PtAu5Cu6 in Immm
functional: EAM (force field)
remark: without LO-TO splitting
highest zone-center phonon frequency: 204 cm⁻¹

NaYSSe in R3m
functional: PBEsol
remark: without LO-TO splitting
highest zone-center phonon frequency: 258 cm⁻¹

Mn2Fe3Pd3Ni2 in P4mm
functional: PBEsol
remark: not the ground state; without LO-TO splitting
highest zone-center phonon frequency: 274 cm⁻¹

AgZn2GaO4 in I-42m
functional: PBEsol
remark: without LO-TO splitting
highest zone-center phonon frequency: 627 cm⁻¹

BeZnS2 in I-42d
functional: PBEsol
remark: without LO-TO splitting
highest zone-center phonon frequency: 571 cm⁻¹

AuAg2Sn in I-4m2
functional: PBEsol
remark: without LO-TO splitting
highest zone-center phonon frequency: 144 cm⁻¹

BaMgO2 in P4/nmm
functional: PBEsol
remark: without LO-TO splitting
highest zone-center phonon frequency: 546 cm⁻¹

Li2BaCaP2 in P-3m1
functional: PBEsol
remark: without LO-TO splitting
highest zone-center phonon frequency: 417 cm⁻¹

SrZnBiSb in I4/mmm
functional: PET-OMat-S (machine-learned potential)
remark: without LO-TO splitting
highest zone-center phonon frequency: 160 cm⁻¹

Ti2Ru3Ni2Al3 in P4mm
functional: PET-OMat-S (machine-learned potential)
remark: without LO-TO splitting
highest zone-center phonon frequency: 391 cm⁻¹

MnFe3PtNi3 in P4mm
functional: PBEsol
remark: without LO-TO splitting
highest zone-center phonon frequency: 287 cm⁻¹

Au2Ag3 in Immm
functional: EAM (force field)
remark: without LO-TO splitting
highest zone-center phonon frequency: 158 cm⁻¹

Ta2W3 in P4/mmm
functional: PET-OMAD-S (machine-learned potential)
remark: without LO-TO splitting
highest zone-center phonon frequency: 199 cm⁻¹

Zr2N2O in I4/mmm
functional: SevenNet-l3i5+D3(BJ) (machine-learned potential)
remark: without LO-TO splitting
highest zone-center phonon frequency: 744 cm⁻¹

Sc6AgTe2 in P-62m
functional: PBEsol
remark: without LO-TO splitting
highest zone-center phonon frequency: 232 cm⁻¹

Ca2RhIn3 in P6_3/mmc
functional: PBEsol
remark: without LO-TO splitting
highest zone-center phonon frequency: 221 cm⁻¹

La4PdNi in P4/mcc
functional: PBEsol
remark: without LO-TO splitting
highest zone-center phonon frequency: 129 cm⁻¹

Co2Cu2Al in R-3m
functional: PBEsol
remark: without LO-TO splitting
highest zone-center phonon frequency: 403 cm⁻¹

W6Mo in I4/mmm
functional: PBEsol
remark: without LO-TO splitting
highest zone-center phonon frequency: 241 cm⁻¹

Cu2SnCl6 in R-3
functional: PET-OMat-S+D3(BJ) (machine-learned potential)
remark: without LO-TO splitting
highest zone-center phonon frequency: 288 cm⁻¹

Ir4Ni in I4/m
functional: PBEsol
remark: without LO-TO splitting
highest zone-center phonon frequency: 215 cm⁻¹

Nb4InC2Bi in P-6m2
functional: PBEsol
remark: without LO-TO splitting
highest zone-center phonon frequency: 637 cm⁻¹

MgHf4Zr5 in P4/mmm
functional: PBEsol
remark: without LO-TO splitting
highest zone-center phonon frequency: 226 cm⁻¹

TaSiP in P4/nmm
functional: PBEsol
remark: without LO-TO splitting
highest zone-center phonon frequency: 474 cm⁻¹